Simulation summary

BeICl (Cmmm, orthorhombic) was studied in r2SCAN+rVV10, where its calculated E_g^dir equals 4.67 eV.
Ba2PdH6 (C2/m) was studied in r2SCAN+rVV10, where its calculated E_g^dir equals 2.34 eV.
Within HSE06, InSnSeBr (P4/nmm) is found to have a calculated E_g^dir of 1.14 eV.
Within HSE06, Tl4ZnBr2Cl4 (Pmn2_1, orthorhombic) is found to have a calculated E_g^dir of 3.29 eV and a calculated SOC-corrected band gap of 3.06 eV.
Within HSE06, Cs2AuCl (P4/mmm, tetragonal) is found to have a calculated E_g^dir of 1.89 eV.
SrZnOS (strontium zinc oxysulfide) (P6_3mc, hexagonal) was studied in HSE06, where its calculated E_g^dir equals 3.82 eV.
Within HSE06, P5S (Imm2, orthorhombic) is found to have a calculated E_g^dir of 2.12 eV.
Within HSE06, Sb4O5Br2 (P2_1/c, monoclinic) is found to have a calculated E_g^dir of 3.65 eV.
Within HSE06, CsSn2I4Br (I4/mcm, tetragonal) is found to have a calculated E_g^dir of 2.73 eV.
CaAsS3 (P21/c) was studied in HSE06, where its calculated E_g^dir equals 3.32 eV.
CsLi2BAs2 (I4/mmm, tetragonal) was studied in HSE06, where its calculated E_g^dir equals 2.28 eV.
Ba2MnCd3Sb4 (P3m1) was studied in HSE06, where its calculated E_g^dir equals 0.71 eV.